First-principles data

Compound  Symmetry  System  Functional  Remark  Result
copper(I) dicyanamide (CuC2N3)  No. 63  platinum-for-copper substitution (Pt(Cu)), substituted fraction x = 1/6  r²SCAN+D3(BJ)  doubtful: the moment doesn't fit the electron count, so bands are partly filled on this k-mesh  net spin moment of the cell 0.875 μB; largest spin moment on one atom 0.351 μB
MgCo intermetallic  No. 227  manganese-for-cobalt substitution (Mn(Co)) (site 1 of 2), substituted fraction x = 1/12  HISS  doubtful  net spin moment of the cell 25.08 μB